First-principles data

Calculations on InMe3 adsorbed on bare TiN(111), ending in Ti (coverage 1.08 per nm², reacted: split into InCH3 (on Ti) and 2 × CH3 (on Ti), 2 In-C bonds opened) with r²SCAN+rVV10 (remark: may include a change of the slab's magnetic state; the slab's magnetism is unchecked; the slab's magnetism is probably much exaggerated) yield a net Bader charge on the adsorbate's original atoms of -2.05 e, a work function change on adsorption of -0.55 eV and a magnitude of the adsorbate's Hirshfeld spin moment of 0.12 μB.
Calculations on SiH2I2 adsorbed on bare θ-TaN(0001), ending in Ta (coverage 1.12 per nm², reacted: split into SiH2 (on Ta) and 2 × I (on Ta), 2 I-Si bonds opened) with r²SCAN+rVV10 (remark: the surface is metastable, as it has a lower form) yield a net Bader charge on the adsorbate's original atoms of -1.83 e and a work function change on adsorption of -1.09 eV.
Calculations on F2/Ge(100)-p(2×2), clean surface with buckled dimers (coverage 0.78 per nm², reacted: split into 2 × F (on Ge), 1 F-F bond opened) with r²SCAN+rVV10 yield a net Bader charge on the adsorbate's original atoms of -1.43 e and a vacuum level shift on adsorption of 0.57 eV.
With r²SCAN+rVV10, we obtain for F2 adsorbed on bare Mo(110) (coverage 0.89 per nm², reacted: split into 2 × F (on Mo), 1 F-F bond opened) a net Bader charge on the adsorbate's original atoms of -1.48 e and a work function change on adsorption of 0.02 eV.
Calculations on GaMe3 adsorbed on bare Pd(111) (coverage 0.95 per nm², reacted: split into GaCH3 (on Pd) and 2 × CH3 (on Pd), 2 Ga-C bonds opened) with r²SCAN+rVV10 yield a net Bader charge on the adsorbate's original atoms of 0.46 e and a work function change on adsorption of -0.73 eV.